[detailed balance with unit sticking on r2SCAN+rVV10//rev-vdW-DF2] HI adsorbed on Al-terminated θ-CuAl2(001) (remark: the same calculation in rev-vdW-DF2 missed its lab check on binding energies; some starts fell apart, so it may be short-lived): log10 of the desorption rate constant in s⁻¹ (200 °C) = 11.7, log10 of the desorption rate constant in s⁻¹ (300 °C) = 12.1, log10 of the desorption rate constant in s⁻¹ (400 °C) = 12.4
[scalar-relativistic r2SCAN] an isolated pair of neutral As and Ba atoms, lowest electronic state found: highest occupied orbital energy (1.3 Å apart) = -1.81 eV, highest occupied orbital energy (1.4 Å apart) = -2.65 eV, highest occupied orbital energy (1.5 Å apart) = -2.63 eV, highest occupied orbital energy (1.6 Å apart) = -2.60 eV, highest occupied orbital energy (1.8 Å apart) = -2.49 eV, highest occupied orbital energy (2 Å apart) = -3.08 eV
[r2SCAN molecular dynamics] graphite (0001) substrate, one impact of a neutral 36 eV Ar atom, at normal incidence, aiming point 0.1 Å from the center of the largest gap between surface atoms, line of incidence 1.32 and 1.36 Å from two surface C atoms, substrate at 0 K, depths relative to the highest substrate atom, positive into the substrate (remark: one trajectory, not a mean): distance from the projectile to its nearest atom (at 59.1 fs) = 2.75 Å, distance from the projectile to its nearest atom (at 76.5 fs) = 2.92 Å, distance from the projectile to its nearest atom (at 92.1 fs) = 3.28 Å, distance from the projectile to its nearest atom (at 107.7 fs) = 3.80 Å
[ωB97M-V//ωB97X-D3(BJ)] gas-phase dissociative ionization e⁻ + SiH2(NCMe) → SiH2⁺ + MeCN + 2 e⁻, NCMe: acetonitrile (remark: not checked against measurements): thermochemical threshold energy at 0 K = 9.89 eV
[r2SCAN ΔSCF on r2SCAN+rVV10 geometries] aminated (001) surface of monoclinic HfO2 with 3.8 bridging NH2 and 3.8 bridging OH groups per nm², O atom (in C5H7O2; bonded to C, and to Hf of the surface) of reacted acetylacetone (enol) (split into C5H7O2 (on Hf) and H (on N)), coverage 0.95 × 10¹⁴ cm⁻² (remark: not checked against measurements; the surface is metastable, as it has a lower form; other products may be lower): core-level O 1s binding-energy shift (relative to O bonded to C in gaseous Hacac) = -0.69 eV, initial-state part of the O 1s shift (relative to O bonded to C in gaseous Hacac) = 0.69 eV, final-state (screening) part of the O 1s shift (relative to O bonded to C in gaseous Hacac) = -1.38 eV
[r2SCAN+rVV10] antipolar orthorhombic (Pbca) Hf0.5Zr0.5O2 with uncompensated vacancies on 3.12% of the O sites, stress-free, one quasi-random Hf16Zr16O62 cell: effective coordination number of Hf = 6.8, mean bond length of Hf = 2.134 Å, effective coordination number of Zr = 6.4, mean bond length of Zr = 2.143 Å, effective coordination number of O = 3.4, mean bond length of O = 2.136 Å
[harmonic transition-state theory on r2SCAN+rVV10//rev-vdW-DF2] the reaction iPr-amd* + H2O2* → HiPr-amd* + OOH* on Cu(111), HiPr-amd: N,N'-diisopropylacetamidine, iPr-amd: N,N'-diisopropylacetamidinate (remark: the same calculation in rev-vdW-DF2 missed its lab check on barriers): log10 of the forward rate constant in s⁻¹ (200 °C, per site at unit coverages) = 11.4, log10 of the forward rate constant in s⁻¹ (300 °C, per site at unit coverages) = 11.3, log10 of the forward rate constant in s⁻¹ (400 °C, per site at unit coverages) = 11.2, log10 of the backward rate constant in s⁻¹ (300 °C, per site at unit coverages) = 9.6
[DFT-PBEsol] ZrO2 (polar orthorhombic Pca2₁) doped with Al on 6.25% of the cation sublattice and charge-balanced by vacancies on 1.56% of O sites, film orientation (001), -1% biaxial strain, Zr30Al2O63 simulation cell, one quasi-random structure (remark: not checked against measurements): mean static permittivity (at fixed strain) = 29.4, static permittivity normal to the film (at fixed strain) = 37.9, mean optical permittivity = 5.40, static permittivity along the long axis a (at fixed strain) = 22.2, static permittivity along b (at fixed strain) = 28.1, static permittivity along the polar axis c (at fixed strain) = 37.9